DFT results

- MnZrO<sub>3</sub> in R-3, using the MnTiO<sub>3</sub> cell parameters: r²SCAN (remark: doubtful) harmonic mean of the directional hole effective masses 2.674 m_e
- Sn<sub>2</sub>ZnO<sub>3</sub> in C2/m: LAK harmonic mean of the directional hole effective masses 1.051 m_e
- BaCdAsF in P4/nmm, on the lattice of BaCdSbF: PBEsol harmonic mean of the directional hole effective masses 0.337 m_e
- HfSn<sub>5</sub>N<sub>8</sub> in F-43m: PBEsol (remark: doubtful) harmonic mean of the directional hole effective masses 0.878 m_e
- LaPbAlTiO6 in P42/mmc, -3% biaxial strain in the (001) plane, other dimensions held: r²SCAN harmonic mean of the directional hole effective masses 0.740 m_e, strain energy 34.41 meV atom⁻¹, direction-averaged in-plane stress σ<sub>ip</sub> (positive for tension) -16.69 GPa
- Al<sub>2</sub>Ga<sub>2</sub>P<sub>3</sub>As in Pm, ε = +1.6% along [100], all other strain components zero: PBEsol harmonic mean of the directional hole effective masses 0.285 m_e, strain energy 2.707 meV atom⁻¹, σ (uniaxial, tension positive) 2.679 GPa
- KCoO2 in Cmme, -1% biaxial strain in the (110) plane: PBEsol (remark: doubtful) harmonic mean of the directional hole effective masses 1.012 m_e
- cubic perovskite barium titanium oxide, (001)-plane biaxial strain: -1.5%: PBEsol (remark: doubtful) harmonic mean of the directional hole effective masses 1.107 m_e
- alpha-germanium monoselenide in Pnma, ε = +1.5% along [001], all other strain components zero: rSCAN harmonic mean of the directional hole effective masses 1.039 m_e
- MgCdZnTe3 in P3m1: PBE harmonic mean of the directional hole effective masses 0.236 m_e
- 3C-SiC in F-43m, +3% biaxial strain in the (111) plane: PBE harmonic mean of the directional hole effective masses 0.504 m_e, strain energy 31.06 meV atom⁻¹, direction-averaged in-plane stress σ<sub>ip</sub> (positive for tension) 15.12 GPa; vs measured: unstrained SiC (3C, F-43m): hole mass 0.45 m_e
- LiCl in Fm-3m, at 3 GPa: GLLB-SC harmonic mean of the directional hole effective masses 1.151 m_e
- karrooite (magnesium dititanate) in Cmcm, (100)-plane biaxial strain: +2%: optB88-vdW (remark: doubtful) harmonic mean of the directional hole effective masses 2.992 m_e
- Al<sub>4</sub>AsSb<sub>3</sub> in I-42m, (001)-plane biaxial strain: -1.2%: PBE+D3(BJ) harmonic mean of the directional hole effective masses 0.192 m_e
- Ge<sub>2</sub>SnSiO<sub>8</sub> in Immm: PBEsol+D3 harmonic mean of the directional hole effective masses 1.338 m_e
- Cd<sub>5</sub>S<sub>4</sub>Se in Imm2, ε_[001] = -2.4%, uniaxial: PBEsol harmonic mean of the directional hole effective masses 0.254 m_e, strain energy 1.279 meV atom⁻¹, σ (uniaxial, tension positive) -0.596 GPa